Calculated properties

trigonal BiGeTe3 in P-31m, #162, temperature: 300
functional: r2SCAN+rVV10
lattice thermal conductivity in its best direction at 300 K by the Boltzmann equation in r2SCAN: 2.84 W/(m K)
mean lattice thermal conductivity with one isotope of each element at 300 K by the Boltzmann equation in r2SCAN: 2.22 W/(m K)
share of the heat-carrying phonons' scattering that is by four-phonon collisions at 300 K by the Boltzmann equation in r2SCAN: 8.5 %
free path beyond which half of the heat is carried at 300 K by the Boltzmann equation in r2SCAN: 53.7 nm
lattice thermal conductivity along a at 300 K by the Boltzmann equation in r2SCAN: 2.84 W/(m K)
lattice thermal conductivity along b at 300 K by the Boltzmann equation in r2SCAN: 2.84 W/(m K)

trigonal PtSrTeO6 in P312, #149
functional: r²SCAN
lattice thermal conductivity in its best direction at 300 K by the Boltzmann equation in r2SCAN: 12.65 W/(m K)
rise in the lattice thermal conductivity in r2SCAN at 300 K with one isotope of each element: 1.0 %

orthorhombic MgAs2Te2Se2 in Pnma, #62
functional: r2SCAN+rVV10
lattice thermal conductivity in its best direction at 300 K by the Boltzmann equation in r2SCAN: 3.43 W/(m K)

trigonal GaZnON in P3m1, #156, temperature: 300, grain: 20
functional: r²SCAN
lattice thermal conductivity in its best direction at 300 K by the Boltzmann equation in r2SCAN: 73.33 W/(m K)
mean lattice thermal conductivity with one isotope of each element at 300 K by the Boltzmann equation in r2SCAN: 75.36 W/(m K)
share of the heat-carrying phonons' scattering that is by four-phonon collisions at 300 K by the Boltzmann equation in r2SCAN: 7.0 %
free path beyond which half of the heat is carried at 300 K by the Boltzmann equation in r2SCAN: 366.6 nm
lattice thermal conductivity along a at 300 K by the Boltzmann equation in r2SCAN: 73.33 W/(m K)
lattice thermal conductivity along b at 300 K by the Boltzmann equation in r2SCAN: 73.33 W/(m K)

Ga2Te5 in C2/m, temperature: 300
functional: r2SCAN+rVV10
lattice thermal conductivity in its best direction at 300 K by the Boltzmann equation in r2SCAN: 6.12 W/(m K)
mean lattice thermal conductivity with one isotope of each element at 300 K by the Boltzmann equation in r2SCAN: 2.88 W/(m K)
share of the heat-carrying phonons' scattering that is by four-phonon collisions at 300 K by the Boltzmann equation in r2SCAN: 10.0 %
free path beyond which half of the heat is carried at 300 K by the Boltzmann equation in r2SCAN: 26.6 nm
lattice thermal conductivity along a at 300 K by the Boltzmann equation in r2SCAN: 1.58 W/(m K)
lattice thermal conductivity along b at 300 K by the Boltzmann equation in r2SCAN: 6.12 W/(m K)

cubic Al2NiZr3N in Fd-3m, #227, temperature: 300
functional: r²SCAN
remark: without scattering by electrons; metallic, and in good metals electrons carry most of the heat; the lattice part leaves out scattering by electrons, so may be too high
lattice thermal conductivity in its best direction at 300 K by the Boltzmann equation in r2SCAN: 11.42 W/(m K)
mean lattice thermal conductivity with one isotope of each element at 300 K by the Boltzmann equation in r2SCAN: 12.03 W/(m K)
lattice thermal conductivity along a at 300 K by the Boltzmann equation in r2SCAN: 11.42 W/(m K)
lattice thermal conductivity along b at 300 K by the Boltzmann equation in r2SCAN: 11.42 W/(m K)
lattice thermal conductivity along c at 300 K by the Boltzmann equation in r2SCAN: 11.42 W/(m K)

rhombohedral CrSiS3 in R-3, #148, temperature: 300
functional: r2SCAN+rVV10
remark: without scattering by spins
lattice thermal conductivity in its best direction at 300 K by the Boltzmann equation in r2SCAN: 47.23 W/(m K)
mean lattice thermal conductivity with one isotope of each element at 300 K by the Boltzmann equation in r2SCAN: 33.12 W/(m K)
lattice thermal conductivity along a at 300 K by the Boltzmann equation in r2SCAN: 47.23 W/(m K)
lattice thermal conductivity along b at 300 K by the Boltzmann equation in r2SCAN: 47.23 W/(m K)
lattice thermal conductivity along c at 300 K by the Boltzmann equation in r2SCAN: 2.96 W/(m K)

tetragonal Be2SiON2 in I-4m2, #119, temperature: 300, grain: 20
functional: r²SCAN
lattice thermal conductivity in its best direction at 300 K by the Boltzmann equation in r2SCAN: 262.26 W/(m K)
mean lattice thermal conductivity with one isotope of each element at 300 K by the Boltzmann equation in r2SCAN: 222.13 W/(m K)
share of the heat-carrying phonons' scattering that is by four-phonon collisions at 300 K by the Boltzmann equation in r2SCAN: 3.4 %
free path beyond which half of the heat is carried at 300 K by the Boltzmann equation in r2SCAN: 99.1 nm
lattice thermal conductivity along a at 300 K by the Boltzmann equation in r2SCAN: 262.26 W/(m K)
lattice thermal conductivity along b at 300 K by the Boltzmann equation in r2SCAN: 262.26 W/(m K)

rhombohedral PtMgO3 in R-3, #148, temperature: 300
functional: r²SCAN
lattice thermal conductivity in its best direction at 300 K by the Boltzmann equation in r2SCAN: 24.82 W/(m K)
mean lattice thermal conductivity with one isotope of each element at 300 K by the Boltzmann equation in r2SCAN: 21.35 W/(m K)
share of the heat-carrying phonons' scattering that is by four-phonon collisions at 300 K by the Boltzmann equation in r2SCAN: 4.2 %
free path beyond which half of the heat is carried at 300 K by the Boltzmann equation in r2SCAN: 73.8 nm
lattice thermal conductivity along a at 300 K by the Boltzmann equation in r2SCAN: 24.82 W/(m K)
lattice thermal conductivity along b at 300 K by the Boltzmann equation in r2SCAN: 24.82 W/(m K)

ZrOS in P213, temperature: 300
functional: r²SCAN
lattice thermal conductivity in its best direction at 300 K by the Boltzmann equation in r2SCAN: 9.24 W/(m K)
mean lattice thermal conductivity with one isotope of each element at 300 K by the Boltzmann equation in r2SCAN: 9.49 W/(m K)
share of the heat-carrying phonons' scattering that is by four-phonon collisions at 300 K by the Boltzmann equation in r2SCAN: 3.0 %
free path beyond which half of the heat is carried at 300 K by the Boltzmann equation in r2SCAN: 35.7 nm
lattice thermal conductivity along a at 300 K by the Boltzmann equation in r2SCAN: 9.24 W/(m K)
lattice thermal conductivity along b at 300 K by the Boltzmann equation in r2SCAN: 9.24 W/(m K)

rhombohedral Ra6TmAcB6O18 in R-3, #148, temperature: 300
functional: r²SCAN
lattice thermal conductivity in its best direction at 300 K by the Boltzmann equation in r2SCAN: 0.78 W/(m K)
mean lattice thermal conductivity with one isotope of each element at 300 K by the Boltzmann equation in r2SCAN: 0.64 W/(m K)
share of the heat-carrying phonons' scattering that is by four-phonon collisions at 300 K by the Boltzmann equation in r2SCAN: 19.7 %
free path beyond which half of the heat is carried at 300 K by the Boltzmann equation in r2SCAN: 5.5 nm
lattice thermal conductivity along a at 300 K by the Boltzmann equation in r2SCAN: 0.57 W/(m K)
lattice thermal conductivity along b at 300 K by the Boltzmann equation in r2SCAN: 0.57 W/(m K)

trigonal AlCaLiSb2 in P3m1, #156, temperature: 300, grain: 50
functional: r²SCAN
lattice thermal conductivity in its best direction at 300 K by the Boltzmann equation in r2SCAN: 6.12 W/(m K)
mean lattice thermal conductivity with one isotope of each element at 300 K by the Boltzmann equation in r2SCAN: 5.51 W/(m K)
share of the heat-carrying phonons' scattering that is by four-phonon collisions at 300 K by the Boltzmann equation in r2SCAN: 8.4 %
free path beyond which half of the heat is carried at 300 K by the Boltzmann equation in r2SCAN: 43.0 nm
lattice thermal conductivity along a at 300 K by the Boltzmann equation in r2SCAN: 6.12 W/(m K)
lattice thermal conductivity along b at 300 K by the Boltzmann equation in r2SCAN: 6.12 W/(m K)

antipolar orthorhombic zirconia
functional: r²SCAN
lattice thermal conductivity in its best direction at 300 K by the Boltzmann equation in r2SCAN: 11.77 W/(m K)

rhombohedral In6Cu3TlGeTe13 in R3, #146, temperature: 300
functional: r2SCAN+rVV10
lattice thermal conductivity in its best direction at 300 K by the Boltzmann equation in r2SCAN: 0.26 W/(m K)
mean lattice thermal conductivity with one isotope of each element at 300 K by the Boltzmann equation in r2SCAN: 0.25 W/(m K)
share of the heat-carrying phonons' scattering that is by four-phonon collisions at 300 K by the Boltzmann equation in r2SCAN: 27.0 %
free path beyond which half of the heat is carried at 300 K by the Boltzmann equation in r2SCAN: 2.3 nm
lattice thermal conductivity along a at 300 K by the Boltzmann equation in r2SCAN: 0.24 W/(m K)
lattice thermal conductivity along b at 300 K by the Boltzmann equation in r2SCAN: 0.24 W/(m K)

orthorhombic TaTiKO5 in Pnma, #62
functional: r²SCAN
lattice thermal conductivity in its best direction at 300 K by the Boltzmann equation in r2SCAN: 4.30 W/(m K)

orthorhombic Zn4CdRb2As4 in Cmcm, #63, temperature: 300
functional: r²SCAN
lattice thermal conductivity in its best direction at 300 K by the Boltzmann equation in r2SCAN: 1.47 W/(m K)
mean lattice thermal conductivity with one isotope of each element at 300 K by the Boltzmann equation in r2SCAN: 1.31 W/(m K)
share of the heat-carrying phonons' scattering that is by four-phonon collisions at 300 K by the Boltzmann equation in r2SCAN: 7.4 %
free path beyond which half of the heat is carried at 300 K by the Boltzmann equation in r2SCAN: 26.2 nm
lattice thermal conductivity along a at 300 K by the Boltzmann equation in r2SCAN: 1.39 W/(m K)
lattice thermal conductivity along b at 300 K by the Boltzmann equation in r2SCAN: 1.05 W/(m K)

half-Heusler titanium nickel tin
functional: r²SCAN
lattice thermal conductivity in its best direction at 300 K by the Boltzmann equation in r2SCAN: 17.69 W/(m K)

ZrSiO4 in I41/amd
functional: r²SCAN
lattice thermal conductivity in its best direction at 300 K by the Boltzmann equation in r2SCAN: 24.16 W/(m K)
ratio of the lattice thermal conductivity to the linear expansion at 300 K in r2SCAN: 7.54 MW/m

hexagonal W2TaTlSe6 in P-62m, #189, temperature: 300
functional: r2SCAN+rVV10
lattice thermal conductivity in its best direction at 300 K by the Boltzmann equation in r2SCAN: 7.51 W/(m K)
mean lattice thermal conductivity with one isotope of each element at 300 K by the Boltzmann equation in r2SCAN: 5.47 W/(m K)
share of the heat-carrying phonons' scattering that is by four-phonon collisions at 300 K by the Boltzmann equation in r2SCAN: 13.0 %
free path beyond which half of the heat is carried at 300 K by the Boltzmann equation in r2SCAN: 29.0 nm
lattice thermal conductivity along a at 300 K by the Boltzmann equation in r2SCAN: 7.51 W/(m K)
lattice thermal conductivity along b at 300 K by the Boltzmann equation in r2SCAN: 7.51 W/(m K)

chalcopyrite CuBSe2 in I-42d, temperature: 300
functional: r²SCAN
lattice thermal conductivity in its best direction at 300 K by the Boltzmann equation in r2SCAN: 7.99 W/(m K)
mean lattice thermal conductivity with one isotope of each element at 300 K by the Boltzmann equation in r2SCAN: 7.56 W/(m K)
share of the heat-carrying phonons' scattering that is by four-phonon collisions at 300 K by the Boltzmann equation in r2SCAN: 6.3 %
free path beyond which half of the heat is carried at 300 K by the Boltzmann equation in r2SCAN: 103.7 nm
lattice thermal conductivity along a at 300 K by the Boltzmann equation in r2SCAN: 6.95 W/(m K)
lattice thermal conductivity along b at 300 K by the Boltzmann equation in r2SCAN: 6.95 W/(m K)

rhombohedral BiLaO3 in R3c, #161, temperature: 300
functional: r²SCAN
lattice thermal conductivity in its best direction at 300 K by the Boltzmann equation in r2SCAN: 2.68 W/(m K)
mean lattice thermal conductivity with one isotope of each element at 300 K by the Boltzmann equation in r2SCAN: 2.53 W/(m K)
share of the heat-carrying phonons' scattering that is by four-phonon collisions at 300 K by the Boltzmann equation in r2SCAN: 9.5 %
free path beyond which half of the heat is carried at 300 K by the Boltzmann equation in r2SCAN: 16.7 nm
lattice thermal conductivity along a at 300 K by the Boltzmann equation in r2SCAN: 2.68 W/(m K)
lattice thermal conductivity along b at 300 K by the Boltzmann equation in r2SCAN: 2.68 W/(m K)

cubic boron arsenide in F-43m, #216, temperature: 300
functional: r2SCAN+rVV10
lattice thermal conductivity in its best direction at 300 K by the Boltzmann equation in r2SCAN: 1427.65 W/(m K)
mean lattice thermal conductivity with one isotope of each element at 300 K by the Boltzmann equation in r2SCAN: 1675.33 W/(m K)
share of the heat-carrying phonons' scattering that is by four-phonon collisions at 300 K by the Boltzmann equation in r2SCAN: 24.0 %
free path beyond which half of the heat is carried at 300 K by the Boltzmann equation in r2SCAN: 1294.5 nm
lattice thermal conductivity along a at 300 K by the Boltzmann equation in r2SCAN: 1427.65 W/(m K)
lattice thermal conductivity along b at 300 K by the Boltzmann equation in r2SCAN: 1427.65 W/(m K)
measured: thermal conductivity = 1260 W/(m K) (zincblende, single crystal, 298 K, isotopically pure 10B, highest of many spots, time-domain thermoreflectance)

orthorhombic ordered Ge0.5Si0.5O2 in Cmmm, #65, temperature: 300
functional: r²SCAN
lattice thermal conductivity in its best direction at 300 K by the Boltzmann equation in r2SCAN: 68.51 W/(m K)
mean lattice thermal conductivity with one isotope of each element at 300 K by the Boltzmann equation in r2SCAN: 54.96 W/(m K)
share of the heat-carrying phonons' scattering that is by four-phonon collisions at 300 K by the Boltzmann equation in r2SCAN: 2.3 %
free path beyond which half of the heat is carried at 300 K by the Boltzmann equation in r2SCAN: 64.1 nm
lattice thermal conductivity along a at 300 K by the Boltzmann equation in r2SCAN: 48.34 W/(m K)
lattice thermal conductivity along b at 300 K by the Boltzmann equation in r2SCAN: 40.88 W/(m K)

beta-iron tetraphosphide
functional: r²SCAN
lattice thermal conductivity in its best direction at 300 K by the Boltzmann equation in r2SCAN: 58.13 W/(m K)